{"formula": "copper (Cu)", "sg": "#225", "case": "vacancy-mediated Bi diffusion, substitutional on the Cu site, paired with V_Cu", "xc": "RPBE on r2SCAN geometries", "remark": "the same calculation in r2SCAN missed its lab check on differences between solutes", "activation energy of diffusion with equilibrium vacancies [eV]": 1.21, "extrinsic diffusion activation energy (fixed vacancy concentration) [eV]": 0.24}
{"formula": "divanadium nitride (V₂N)", "sg": "#162", "case": "vacancy-mediated Pd diffusion, at a V lattice site with a paired V vacancy, rich limits bounded by the pure elements or by spontaneously forming vacancies, no competing compounds included", "xc": "RPBE on r2SCAN geometries", "remark": "the same calculation in r2SCAN missed its lab check; diffusion in real samples may be far faster", "diffusion activation energy at the equilibrium vacancy concentration under V-rich conditions [eV]": 4.70, "diffusion activation energy at the equilibrium vacancy concentration under N-rich conditions [eV]": 3.43}
{"formula": "nickel disilicide (NiSi₂)", "sg": "#225", "case": "vacancy-mediated Cd diffusion, Si-site species + V_Si pair, chemical-potential range cut off by elemental precipitation or spontaneous vacancies, stability against other compounds not imposed", "xc": "RPBE on r2SCAN geometries", "remark": "the same calculation in r2SCAN missed its lab check; an upper bound; diffusion in real samples may be far faster", "diffusion activation energy at the equilibrium vacancy concentration under Ni-rich conditions [eV]": 1.35, "diffusion activation energy at the equilibrium vacancy concentration under Si-rich conditions [eV]": 1.82}
{"formula": "Ni₂Al₃", "sg": "#164", "case": "vacancy-mediated Nb diffusion, Al-site species + V_Al pair, chemical-potential range cut off by elemental precipitation or spontaneous vacancies, stability against other compounds not imposed", "xc": "optB86b-vdW on r2SCAN geometries", "remark": "the same calculation in r2SCAN missed its lab check; a structure wasn't relaxed in its final electronic state; an upper bound; diffusion in real samples may be far faster", "diffusion activation energy at the equilibrium vacancy concentration under Ni-rich conditions [eV]": 2.34, "diffusion activation energy at the equilibrium vacancy concentration under Al-rich conditions [eV]": 3.37}